DFT results

- 4H-SiC in P63mc, #186, phosphorus–scandium complex (P(Si)–Sc(Si)), 4H polytype, 0 charge state, C1 symmetry: HSE06 at r2SCAN's lattice mean distance from P to 2 C neighbours (for the defect's P) 1.777 Å